Computed values

the reaction Al(CH3)* → Al* + CH3* on Rh(100) | rev-vdW-DF2 | d$_{TS}$(Al-C), breaking bond: 2.85 Å | modulus of the imaginary harmonic frequency of the transition structure on a rigid slab: 78 cm⁻¹ | net Bader charge of the adsorbate at the transition state: 1.21 e | zero-point vibrational energy correction to the forward reaction barrier: -0.03 eV